First-principles data

Crystal; Symmetry; System; Theory; EA [eV]; measured
GaAs; No. 136; (100)-oriented surface, 13.8 Å thick; DFT (LDA); 4.3; GaAs (F-43m): electron affinity 4 eV (single crystal, (100) face, photoemission yield spectroscopy)